First-principles data

Q: What does r2SCAN give for BiSr3NaO6 (R-3c)?
A: The highest longitudinal-optic (LO) polar mode frequency is 594 1/cm.

Task: estimate the r2SCAN+U result for TiCrBiO6 (P4_2nm) (evaluated at temperature T = 300 K).
Answer: lattice thermal conductivity κ_L of an individual 100 nm crystallite along the a axis 5.8 W/m·K, lattice thermal conductivity κ_L of an individual 100 nm crystallite along the b axis 5.8 W/m·K and c-axis lattice thermal conductivity of a single 100 nm grain 5.6 W/m·K

Task: estimate the r2SCAN result for DyAsSe (Pnma) (evaluated at temperature T = 300 K) (remark: metallic, and in good metals electrons carry most of the heat; the lattice part leaves out scattering by electrons, so may be too high).
Answer: lattice thermal conductivity κ_L of an individual 100 nm crystallite along the a axis 1.9 W/m·K, lattice thermal conductivity κ_L of an individual 100 nm crystallite along the b axis 6.3 W/m·K and c-axis lattice thermal conductivity of a single 100 nm grain 5.3 W/m·K

Task: estimate the r2SCAN result for LiNbO2 (R3m) (at 600 K).
Answer: lattice thermal conductivity κ_L of an individual 100 nm crystallite along the a axis 9.4 W/m·K, lattice thermal conductivity κ_L of an individual 100 nm crystallite along the b axis 9.4 W/m·K and c-axis lattice thermal conductivity of a single 100 nm grain 2.5 W/m·K